Computed values

Compound & Symmetry & lab value & Functional & Remark & Enthalpy of formation [eV/atom] \\
\hline
Li$_{2}$TlICl$_{2}$ & I-42m, no. 121 & - & HSE06 & - & -1.50 \\
Hf$_{4}$TiC$_{5}$ & R-3m, no. 166 & - & PBEsol & - & -0.96 \\
Ba$_{2}$Pd$_{2}$SeS$_{3}$ & P-1, no. 2 & - & optB88-vdW & doubtful: it includes the strain energy of another functional's geometry & -1.49 \\
NaH$_{2}$I & P2$_{1}$/m, no. 11 & - & SCAN+rVV10 & - & -0.79 \\
CoRu$_{3}$Cu$_{4}$ & P4mm, no. 99 & - & MACE-MPA-0 (machine-learned potential) & - & 0.17 \\
LaPd$_{2}$Ga & P6$_{3}$/mmc, no. 194 & - & BLYP & - & -0.86 \\
Y$_{2}$OS$_{2}$ & P2$_{1}$/c, no. 14 & - & SevenNet-0 (machine-learned potential) & - & -2.64 \\
Cd$_{3}$BeS$_{2}$Te$_{2}$ & Pm, no. 6 & - & MACE-MPA-0 (machine-learned potential) & - & -0.52 \\
Zr$_{2}$PtNiSi$_{2}$ & R3m, no. 160 & - & WC & doubtful: it includes the strain energy of another functional's geometry & -0.94 \\
HfTiV$_{2}$Si$_{4}$ & Pmmm, no. 47 & - & PBEsol & - & -0.44 \\
Pb$_{2}$SiC & R3m, no. 160 & - & OFR2 & - & 0.59 \\
Ti$_{2}$Cr$_{2}$C$_{3}$N & R-3m, no. 166 & - & PBEsol & - & -0.69 \\
LaPbBi$_{2}$ & P4/mmm, no. 123 & - & PET-OMat-S (machine-learned potential) & - & -0.53 \\
V$_{3}$In & P6$_{3}$/mmc, no. 194 & - & HSE06 & - & 0.07 \\
Ta3W5 & R32 & - & r2SCAN & - & 0.04 \\
VB$_{3}$ & R-3m, no. 166 & - & AM05 & doubtful: it includes the strain energy of another functional's geometry & -0.55 \\
Hf$_{3}$TaCu$_{4}$ & P4/mmm, no. 123 & - & PBEsol & - & -0.02 \\
ScYSe$_{3}$ & P2$_{1}$/m, no. 11 & - & r2SCAN & - & -2.04 \\
B$_{4}$PBiSb$_{2}$ & Pmm2, no. 25 & - & HSE06 & doubtful: it includes the strain energy of another functional's geometry & 0.36 \\
antiperovskite Ti$_{3}$AlN & - & - & PBEsol & - & -1.14 \\
Ti$_{6}$CoAg & I4/mmm, no. 139 & - & PBEsol & - & -0.05 \\
Pt$_{7}$Ge$_{3}$Si & P-6m2, no. 187 & - & MACE-MPA-0 (machine-learned potential) & - & -0.33 \\
Cu$_{5}$Rh$_{7}$ & P3m1, no. 156 & - & PET-OMat-S (machine-learned potential) & - & 0.06 \\
In$_{2}$Al$_{2}$As$_{3}$Sb & Fmm2, no. 42 & - & PBEsol+D3 & doubtful: it includes the strain energy of another functional's geometry & -0.23 \\
Zr2SiGe3 & C2 & - & PBEsol & - & -0.65 \\
La$_{5}$Ga$_{2}$Sn & I4/mcm, no. 140 & - & SCAN+rVV10 & doubtful: it includes the strain energy of another functional's geometry & -0.66 \\
Cu4In2SnSb & Pm & - & mBEEF & doubtful: it includes the strain energy of another functional's geometry & 0.01 \\
PtPd$_{2}$In & P4/mmm, no. 123 & - & LDA & - & -0.43 \\
C$_{20}$H$_{10}$N$_{4}$S$_{2}$ & P-1, no. 2 & - & r²SCAN+D3(BJ) & doubtful: it includes the strain energy of another functional's geometry & 0.05 \\
TaPt$_{2}$Cu & P4/mmm, no. 123 & - & mBEEF & - & -0.55 \\
CrSi$_{2}$ & P4/mmm, no. 123 & CrSi2 (P6222): formation enthalpy -0.332 eV/atom (298 K) & PBEsol & not the ground state & -0.21 \\
Rh$_{2}$Pt$_{2}$Cu$_{3}$ & C2/m, no. 12 & - & PET-OMat-S (machine-learned potential) & - & -0.03 \\